Computed values

With PW91, we obtain for neutral antisite Sb on the Al sublattice (site 1 of 3) in In2Al3SbAs4 (#1) (calculated in a cell of 30 atoms) a computed largest spacing between adjacent energy levels near the Fermi level of 0.261 eV.